Within r²SCAN, tetragonal Nb₄O₅ in P4₂/nmc, No. 137 is found to have a magnetic moment of 0.00 μB per atom.

Within r²SCAN, triclinic Mg₁₅AuHf₈O₃₂ in P1, No. 1 (remark: the magnetic order is undecided) is found to have a magnetic moment of 0.02 μB per atom.

monoclinic Mg₄In in P2₁/m, No. 11 was studied in r²SCAN, where its magnetic moment equals 0.00 μB per atom.

Within r2SCANh, cubic In₂₆BN₂₇ in F4̄3m, No. 216 is found to have a magnetic moment of 0.00 μB per atom.

Within r²SCAN, LaAu2 in P6/mmm is found to have a magnetic moment of 0.00 μB per atom.

Within GGA-PBEsol, orthorhombic La₂SnSb in Cmcm, No. 63 is found to have a magnetic moment of 0.00 μB per atom.

Ca3Mn2O7 in Cmc21 was studied in r2SCAN+U, where its magnetic moment equals 0.00 μB per atom.

Within HSE, orthorhombic Zn₅Te₄S in Imm2, No. 44 is found to have a magnetic moment of 0.00 μB per atom.

Sr16CoSc7W8O48 in P1 was studied in r2SCAN+U, where its magnetic moment equals 0.03 μB per atom.

MgAl2O4 in Imma was studied in r²SCAN, where its magnetic moment equals 0.00 μB per atom.

Within r²SCAN, LiCuIn2S4 in I-4 is found to have a magnetic moment of 0.00 μB per atom.

Within HSE, anilite Cu₇S₄ is found to have a magnetic moment of 0.00 μB per atom.

cubic TiRh₂Cu in Fm3̄m, No. 225 was studied in r2SCAN+rVV10, where its magnetic moment equals 0.00 μB per atom.

BaTa4O11 in P6322 was studied in r²SCAN, where its magnetic moment equals 0.00 μB per atom.

Within r2SCANh, Rh2O3(II)-type Ga₂O₃ is found to have a magnetic moment of 0.00 μB per atom.

Within r²SCAN, SrY15Si16 in Cmm2 is found to have a magnetic moment of 0.00 μB per atom.